First-principles data

With r²SCAN, we obtain for O vacancy with 2 added H atoms near the amorphous Al2O3/amorphous In3GaZn2O8 interface (z = 0.4 Å into amorphous Al2O3, with z = 0 at interface 2) (remark: one site in one model; a nearby site is lower; a lower state of another sort isn't counted; includes a wider rearrangement of the stack; a lower structure may be missing; the passivant doesn't stay bonded at the defect; the defect moves or rebonds away from this site; its depth differs with its charge; not checked against measurements) a passivation reaction energy (negative if exothermic) exchanging atoms with H2 molecules (Fermi level at mid-gap of amorphous In3GaZn2O8) of -1.46 eV.
Calculations on C on O's site in a stack of monoclinic HfO2(010) between TiN(001) electrodes with 7.5 more O per nm² (distance to the outermost electrode plane 1.0 Å, interface 1, neighbours: 1 Hf, 1 Ti, sheet density 9.4×10¹³ cm⁻²) with LAK (remark: one site in one model; the defect moves or rebonds away from this site; not checked against measurements) yield a formation energy at the electrode's Fermi level (against graphite and O2 molecules) of 5.92 eV.
Calculations on the gas-phase dissociative ionization e⁻ + ICl3 → ICl2⁺ + Cl + 2 e⁻ with ωB97M-V//ωB97X-D3(BJ) (remark: not checked against measurements) yield a thermochemical threshold energy at 0 K of 10.48 eV.
Calculations on the dissociation of gaseous C7F8⁻ into C6F5 and CF3⁻ (parent molecule: octafluorotoluene) with ωB97M-V//ωB97X-D3(BJ) (remark: not checked against measurements) yield a dissociation energy at 0 K of 3.67 eV.
Calculations on Sn on Zr's site in ZrO2 (space group Pca21) with r²SCAN with HSE06 band edges (remark: such peaks were too low in GaN) yield an emission peak if radiative (hole capture at charge -2) of 3.06 eV.
With r²SCAN, we obtain for substitutional P on Si sites at the (103)[010] symmetric tilt grain boundary of C11b-MoSi2 (optimal segregation site, A = 0.99 nm² per solute atom) a shortest P-Mo distance from the solute of 2.53 Å, a shortest P-Si distance from the solute of 2.62 Å, a Bader charge of the P solute of -0.79 e and a Voronoi volume of the P solute of 13.6 Å³.
Calculations on EtCOOH adsorbed on hydroxylated α-Al2O3(0001), with 15.3 bridging OH per nm² (coverage 0.73 per nm², intact) with r²SCAN+rVV10 yield a shortest hydrogen bond (O-H···O, from the adsorbate's H to the acceptor) of 1.46 Å, a largest change in O-H bond length on adsorption of 0.080 Å and a largest change in C-O bond length on adsorption of -0.043 Å.
Calculations on a surface Ta atom (bonded to 5 N, and to C of the adsorbate; 0.6 Å below the adsorbate-free surface's top heavy atom) beside intact adsorbed pyridine on distorted cubic TaN(100) without adsorbates (adsorbate coverage of 0.65 per nm²) with PBEsol ΔSCF on r²SCAN+rVV10 geometries (remark: its lab check passed, but had no case like this; the thin slab distorts; the surface is metastable, as it has a lower form; the slab is probably too thin, so it may be 0.4 eV off; its calibration, in a metal, may not carry over) yield a core-level Ta 4f7/2 binding energy (from the Fermi level, calibrated to one measured line) of 23.68 eV.